DFT results

At the optB88-vdW//rev-vdW-DF2 level, Ir(CO)3/Ir(100) (remark: the same calculation in rev-vdW-DF2 missed its lab check) shows a formation energy w.r.t. Ir(s) + CH4(g) + H2O(g) + H2(g) of 2.62 eV.